rev-vdW-DF2 predicts that Hf3Te8V (R-3m, #166) has a cell parameter a of 7.656 Å, a cell parameter along the c axis of 20.85 Å, a calculated density of 7.564 g/cm3 and a mean nearest-neighbour (NN) spacing of 2.806 Å. r2SCAN predicts that In5Ir2 (C2/c, #15) has a cell parameter a of 14.28 Å, a cell parameter along the b axis of 5.271 Å, a cell parameter along the c axis of 7.883 Å, a calculated density of 11.01 g/cm3, a mean nearest-neighbour (NN) spacing of 2.724 Å and a β angle of the conventional unit cell of 102.9 °.